Computed values

With LDA, we obtain for Al2 Sc1 Ta1 [Pmn21] (+2% biaxial strain in the (001) plane) a density of states within about 0.2 eV of the Fermi level of 0.642 states/eV per atom.
Calculations on a free-standing 2D crystal of Se1 Te1 Zr1 (-3% biaxial strain in its plane) with PBEsol yield a density of states within about 0.2 eV of the Fermi level of 0.344 states/eV per atom, an energy relative to the unstrained cell of 12.56 meV/atom and a mean in-plane stress, positive in tension of -1.799 N/m.
With LDA (VWN), we obtain for Ca1 Ge2 Pd2 [I4/mmm] (+3% biaxial strain in the (001) plane) a density of states within about 0.2 eV of the Fermi level of 0.534 states/eV per atom.
Calculations on Ag3 Cu3 Sn2 [Pm] (+2% uniaxial strain along [001]) with PBE+D3(BJ) yield a density of states within about 0.2 eV of the Fermi level of 0.259 states/eV per atom.
With PBE, we obtain for Ba1 Ni1 O3 Pb1 [Imm2] (at 2.5 GPa) (remark: doubtful) a density of states within about 0.2 eV of the Fermi level of 0.553 states/eV per atom.
Calculations on Ge2 Hf1 Zr1 [P4/mmm] with LAK yield a density of states within about 0.2 eV of the Fermi level of 0.206 states/eV per atom and a mean Fermi velocity of 4.643 10⁵ m/s.
Calculations on Hf7 Sr1 [Pmm2] with WC yield a density of states within about 0.2 eV of the Fermi level of 0.857 states/eV per atom.
With PBEsol, we obtain for A15 trimolybdenum silicide (-1% biaxial strain in the (110) plane) (remark: doubtful) a density of states within about 0.2 eV of the Fermi level of 0.402 states/eV per atom.